Computed values

SrZrSe3 (space group Pnma), holes; HSE06 + SOC; Seebeck coefficient at 600 K and a carrier concentration of 1e+18 cm⁻³: 484 μV K⁻¹; Seebeck coefficient at 600 K and a carrier concentration of 1e+19 cm⁻³: 292 μV K⁻¹; Seebeck coefficient at 600 K and a carrier concentration of 1e+20 cm⁻³: 130 μV K⁻¹; Seebeck coefficient at 600 K and a carrier concentration of 1e+21 cm⁻³: 46 μV K⁻¹